Task: estimate the r²SCAN result for a Zn atom (bonded to 4 O; 3.47 Å from the defect) at interstitial H (charge -1; as H on metal; nearest metals Zn at 1.7 Å, In at 1.9 Å, In at 3.4 Å, Zn at 3.5 Å and Ga at 3.5 Å) in low-density a-InGaZnO4 (ρ = 4.75 g/cm³) (remark: not checked against measurements; a learned potential made the glass; usually not the lowest form at this charge; includes a lasting rearrangement of the glass; without the cell's charged background, about 0.2 eV higher per unit of positive charge; with the core hole its sign may differ).
Answer: initial-state Zn 1s binding energy relative to the average for zinc in the defect-free film -0.86 eV and defect-induced initial-state shift in the Zn 1s binding energy of the same atom -0.20 eV

Q: What does r²SCAN give for a Zn atom (bonded to 3 O; to 4 O without the defect; 3.11 Å from the defect) at interstitial H (charge -1; as a hydroxyl; nearest metals In at 2.6 Å, In at 2.7 Å, In at 2.7 Å, Zn at 2.9 Å and Zn at 3.1 Å) in amorphous indium zinc oxide with an atomic In:Zn ratio of 1:1 (remark: not checked against measurements; a learned potential made the glass; metals trap two of the electrons, and in HSE06 such forms are almost never as stable as charge +1; includes a lasting rearrangement of the glass; without the cell's charged background, about 0.2 eV higher per unit of positive charge; with the core hole its sign may differ)?
A: The initial-state Zn 1s binding energy relative to the average for zinc in the defect-free film is 0.65 eV and the defect-induced initial-state shift in the Zn 1s binding energy of the same atom is 0.90 eV.

Task: estimate the r²SCAN result for a Zn atom (bonded to 4 O; 2.55 Å from the defect) at interstitial H (charge +1; as a hydroxyl; nearest metals Zn at 2.4 Å, Zn at 2.5 Å, In at 2.6 Å, Ga at 2.6 Å and In at 2.7 Å) in a-InGaZnO (In:Ga:Zn = 1:3:2) (remark: not checked against measurements; a learned potential made the glass; without the cell's charged background, about 0.2 eV higher per unit of positive charge; with the core hole its sign may differ).
Answer: initial-state Zn 1s binding energy relative to the average for zinc in the defect-free film -0.11 eV and defect-induced initial-state shift in the Zn 1s binding energy of the same atom 0.12 eV

Q: What does r²SCAN give for a Zn atom (neighbours O at 1.86, 1.92 and 2.01 Å; nearest metal Zn at 2.91 Å; 2.82 Å from the defect) at interstitial H (charge +1; as a hydroxyl; nearest metals Zn at 2.3 Å, In at 2.7 Å, Zn at 2.7 Å, Zn at 2.8 Å and In at 2.8 Å) in amorphous indium zinc oxide with an atomic In:Zn ratio of 1:3 (remark: not checked against measurements; a learned potential made the glass; without the cell's charged background, about 0.2 eV higher per unit of positive charge; with the core hole its sign may differ)?
A: The initial-state Zn 1s binding energy relative to the average for zinc in the defect-free film is 0.13 eV and the defect-induced initial-state shift in the Zn 1s binding energy of the same atom is 0.48 eV.

Q: What does r²SCAN give for a Zn atom (bonded to 4 O; 2.24 Å from the defect) at an O vacancy (charge +2; the missing O was bonded to 1 Ga and 3 Zn; nearest metals Ga at 2.1 Å, Zn at 2.2 Å, Zn at 2.2 Å, Zn at 2.2 Å and Ga at 3.0 Å) in amorphous gallium zinc oxide with an atomic Ga:Zn ratio of 1:1 (remark: not checked against measurements; a learned potential made the glass; includes a lasting rearrangement of the glass; without the cell's charged background, about 0.2 eV higher per unit of positive charge; with the core hole its sign may differ)?
A: The initial-state Zn 1s binding energy relative to the average for zinc in the defect-free film is 0.15 eV and the defect-induced initial-state shift in the Zn 1s binding energy of the same atom is 0.03 eV.

Task: estimate the r²SCAN result for a Zn atom (bonded to 4 O; 3.67 Å from the defect) at an O vacancy holding one H (charge -1; as H on metal; the missing O was bonded to 2 Ga and 1 Zn; nearest metals Ga at 1.8 Å, Zn at 1.9 Å, Ga at 2.7 Å, Ga at 3.1 Å and Ga at 3.4 Å) in a-InGaZnO (In:Ga:Zn = 1:1:4) (remark: not checked against measurements; a learned potential made the glass; it may ionize in a larger cell; metals trap two of the electrons, and in HSE06 such forms are almost never as stable as charge +1; without the cell's charged background, about 0.2 eV higher per unit of positive charge; with the core hole its sign may differ).
Answer: initial-state Zn 1s binding energy relative to the average for zinc in the defect-free film -0.14 eV and defect-induced initial-state shift in the Zn 1s binding energy of the same atom -0.07 eV

Task: estimate the r²SCAN result for a Zn atom (bonded to 4 O; 3.65 Å from the defect) at an O vacancy holding one H (charge +1; as H on metal; the missing O was bonded to 2 Ga and 1 Zn; nearest metals Ga at 1.8 Å, Zn at 1.9 Å, Zn at 2.5 Å, Ga at 3.2 Å and Zn at 3.6 Å) in amorphous gallium zinc oxide with an atomic Ga:Zn ratio of 1:2 (remark: not checked against measurements; a learned potential made the glass; includes a lasting rearrangement of the glass; without the cell's charged background, about 0.2 eV higher per unit of positive charge; with the core hole its sign may differ).
Answer: initial-state Zn 1s binding energy relative to the average for zinc in the defect-free film 0.10 eV and defect-induced initial-state shift in the Zn 1s binding energy of the same atom -0.13 eV

Task: estimate the r²SCAN result for a Zn atom (bonded to 4 O; 3.95 Å from the defect) at interstitial H (charge -1; as H on metal; nearest metals In at 1.9 Å, In at 1.9 Å, Zn at 3.5 Å, Zn at 3.5 Å and In at 3.6 Å) in amorphous In-Ga-Zn oxide (In:Ga:Zn = 4:2:3) (remark: not checked against measurements; a learned potential made the glass; usually not the lowest form at this charge; includes a lasting rearrangement of the glass; without the cell's charged background, about 0.2 eV higher per unit of positive charge; with the core hole its sign may differ).
Answer: initial-state Zn 1s binding energy relative to the average for zinc in the defect-free film -0.06 eV and defect-induced initial-state shift in the Zn 1s binding energy of the same atom -0.01 eV

Q: What does r²SCAN give for a Zn atom (bonded to 4 O; 3.16 Å from the defect) at interstitial H (charge +1; as a hydroxyl; nearest metals In at 2.6 Å, In at 2.6 Å, In at 2.7 Å, Ga at 2.8 Å and Ga at 2.9 Å) in a-InGaZnO (In:Ga:Zn = 3:1:2) (remark: not checked against measurements; a learned potential made the glass; without the cell's charged background, about 0.2 eV higher per unit of positive charge; with the core hole its sign may differ)?
A: The initial-state Zn 1s binding energy relative to the average for zinc in the defect-free film is 0.27 eV and the defect-induced initial-state shift in the Zn 1s binding energy of the same atom is 0.03 eV.

Q: What does r²SCAN give for a Zn atom (bonded to 4 O; 3.45 Å from the defect) at an O vacancy (charge +2; the missing O was bonded to 1 In, 1 Ga and 1 Zn; nearest metals Ga at 2.3 Å, Zn at 2.4 Å, In at 2.5 Å, Ga at 2.7 Å and Zn at 3.2 Å) in a-InGaZnO (In:Ga:Zn = 1:3:6) (remark: not checked against measurements; a learned potential made the glass; without the cell's charged background, about 0.2 eV higher per unit of positive charge; with the core hole its sign may differ)?
A: The initial-state Zn 1s binding energy relative to the average for zinc in the defect-free film is -0.05 eV and the defect-induced initial-state shift in the Zn 1s binding energy of the same atom is 0.03 eV.

Task: estimate the r²SCAN result for a Zn atom (with a share of the trapped electrons; neighbours O at 1.94, 1.99 and 2.17 Å; nearest metal In at 2.54 Å; 3.84 Å from the defect) at interstitial H (charge -1; as a hydroxyl; nearest metals Zn at 2.4 Å, In at 2.5 Å, Zn at 2.7 Å, Zn at 2.7 Å and In at 2.9 Å) in a-InGaZnO (In:Ga:Zn = 2:1:2) (remark: not checked against measurements; a learned potential made the glass; metals trap two of the electrons, and in HSE06 such forms are almost never as stable as charge +1; includes a lasting rearrangement of the glass; without the cell's charged background, about 0.2 eV higher per unit of positive charge; with the core hole its sign may differ).
Answer: initial-state Zn 1s binding energy relative to the average for zinc in the defect-free film 0.58 eV and defect-induced initial-state shift in the Zn 1s binding energy of the same atom 0.56 eV

Q: What does r²SCAN give for a Zn atom (bonded to 4 O; 3.10 Å from the defect) at interstitial H (charge -1; as H on metal; nearest metals In at 1.8 Å, In at 2.3 Å, Zn at 2.4 Å, Zn at 3.0 Å and Zn at 3.1 Å) in a-InGaZnO (In:Ga:Zn = 2:1:1) (remark: not checked against measurements; a learned potential made the glass; usually not the lowest form at this charge; without the cell's charged background, about 0.2 eV higher per unit of positive charge; with the core hole its sign may differ)?
A: The initial-state Zn 1s binding energy relative to the average for zinc in the defect-free film is 0.19 eV and the defect-induced initial-state shift in the Zn 1s binding energy of the same atom is 0.01 eV.